First-principles data

tetragonal hafnium(IV) oxide, (100) face, 8.9 Å thick film / MACE-MPA-0+D3(BJ) (machine-learned potential) / specific surface energy 1.79 J m-2